Computed values

- KGe3As3 (Pnma): r²SCAN+rVV10 volumetric mass density 4.51 g cm⁻³, signed distance to the hull of all other phases (positive above) 13 meV/atom, E_coh per atom 3.43 eV/atom
- MnVO3 (No. 148): PBE volumetric mass density 4.95 g cm⁻³, signed distance to the hull of all other phases (positive above) 28 meV/atom, E_coh per atom 5.71 eV/atom, electronic DOS g(EF) 0.48 per eV per atom
- SrGeOsO6 (P312): r2SCAN volumetric mass density 6.14 g cm⁻³, signed distance to the hull of all other phases (positive above) 12 meV/atom, E_coh per atom 5.30 eV/atom
- KBa (No. 63): PBE volumetric mass density 2.12 g cm⁻³, E_coh per atom 1.28 eV/atom, electronic DOS g(EF) 1.07 per eV per atom
- BAsH2 (No. 156): r2SCAN volumetric mass density 2.82 g cm⁻³, E_coh per atom 3.50 eV/atom
- Ho3Hg (No. 11): r2SCAN volumetric mass density 10.29 g cm⁻³, electronic DOS g(EF) 0.98 per eV per atom
- ThOs2Si2 (I4/mmm): r²SCAN+rVV10 volumetric mass density 12.85 g cm⁻³, E_coh per atom 7.47 eV/atom, electronic DOS g(EF) 0.495 per eV per atom
- CaMgGe (Pnma): PBE volumetric mass density 3.22 g cm⁻³, E_coh per atom 2.95 eV/atom, electronic DOS g(EF) 0.04 per eV per atom
- RbLuO2 (R-3m): r2SCAN volumetric mass density 7.47 g cm⁻³, signed distance to the hull of all other phases (positive above) -98 meV/atom, E_coh per atom 5.64 eV/atom [expt.: density 7.6 g/cm³]
- Na2LiNiH6 (No. 225): r2SCAN volumetric mass density 2.23 g cm⁻³, signed distance to the hull of all other phases (positive above) 47 meV/atom, E_coh per atom 2.49 eV/atom, electronic DOS g(EF) 0.11 per eV per atom
- Tl2AgSbS4 (No. 9): r²SCAN+rVV10 volumetric mass density 5.90 g cm⁻³, E_coh per atom 3.15 eV/atom
- TaCo3B2 (P6/mmm): r2SCAN volumetric mass density 10.88 g cm⁻³, signed distance to the hull of all other phases (positive above) 93 meV/atom, E_coh per atom 6.08 eV/atom, electronic DOS g(EF) 0.44 per eV per atom
- Lu7Ni2B4C7 (No. 139): r2SCAN volumetric mass density 9.61 g cm⁻³, signed distance to the hull of all other phases (positive above) 2 meV/atom, E_coh per atom 6.53 eV/atom, electronic DOS g(EF) 0.28 per eV per atom
- K4Sb2S7 (No. 42): r²SCAN+rVV10 volumetric mass density 2.72 g cm⁻³, signed distance to the hull of all other phases (positive above) 90 meV/atom, E_coh per atom 3.21 eV/atom
- BeSiC (No. 63): r2SCAN volumetric mass density 2.71 g cm⁻³, signed distance to the hull of all other phases (positive above) 284 meV/atom, E_coh per atom 5.32 eV/atom, electronic DOS g(EF) 0.05 per eV per atom
- HfOsBe (No. 189): r2SCAN volumetric mass density 13.85 g cm⁻³, signed distance to the hull of all other phases (positive above) 380 meV/atom, E_coh per atom 6.36 eV/atom, electronic DOS g(EF) 0.70 per eV per atom
- Mn6NiSb6 (P-62m): r2SCAN volumetric mass density 7.07 g cm⁻³, signed distance to the hull of all other phases (positive above) 65 meV/atom, E_coh per atom 3.23 eV/atom, electronic DOS g(EF) 0.41 per eV per atom
- BaSrAl4O8 (No. 44): r2SCAN volumetric mass density 3.96 g cm⁻³, signed distance to the hull of all other phases (positive above) -14 meV/atom, E_coh per atom 6.26 eV/atom
- Fe3Ir (No. 166): r2SCAN volumetric mass density 11.65 g cm⁻³, E_coh per atom 5.39 eV/atom, electronic DOS g(EF) 0.39 per eV per atom
- Nd3Ta2N6 (No. 139): r2SCAN volumetric mass density 9.05 g cm⁻³, electronic DOS g(EF) 0.13 per eV per atom
- K2PtAs2 (No. 63): r2SCAN volumetric mass density 5.14 g cm⁻³, signed distance to the hull of all other phases (positive above) 179 meV/atom, E_coh per atom 3.07 eV/atom, electronic DOS g(EF) 0.74 per eV per atom
- K2Pd3S4 (No. 69): r²SCAN+rVV10 volumetric mass density 4.26 g cm⁻³, E_coh per atom 3.88 eV/atom
- In2S3 (indium sulphide) (No. 167): r2SCAN volumetric mass density 4.85 g cm⁻³, signed distance to the hull of all other phases (positive above) 21 meV/atom, E_coh per atom 3.48 eV/atom [expt.: In2S3 (I41/amd): cohesive energy 3.45 eV per atom (heats of formation); In2S3 (β, I41/amd): density 4.613 g/cm³ (single crystal)]
- HgO (mercury oxide) (No. 151): r²SCAN+D4 volumetric mass density 10.50 g cm⁻³ [expt.: HgO (montroydite, orthorhombic, Pnma): density 11.14 g/cm³]